Calculated properties

At the HSE06 level, NbTaW (Imma) shows a heat of formation of 0.03 eV per atom.

According to HSE06, NiZnLa2Sb2 (P-6m2) has an average DOS within approximately ±0.2 eV of the Fermi level of 0.475 states/eV per atom.